Calculated properties

Q: What does DD-PBE0 on HSE06 geometries give for the Mg_Si–V_C pair in 4H-SiC (4H polytype, charge +1, spin 1/2, on the hexagonal site of Si and the quasi-cubic site of C, about C1 symmetry, nucleus: C with 4 Si at 1.88 to 1.89 Å, 2.91 Å from the atom with the most spin, the highest in isotropic coupling's size of 3 such)?
A: The ¹³C isotropic hyperfine parameter a_iso is 11.3 MHz, the dipolar ¹³C hyperfine coupling constant T (A∥ = a_iso + 2T) is 6.03 MHz and the spin-up minus spin-down electron count in the atom's Voronoi cell is 0.054 electrons.